Simulation summary

- Mg2Y2AgAu3 in I4mm: DFT (r2SCAN) isotropic aggregate V_S 1.824 km/s, elastic Debye temperature θ_D 222.2 K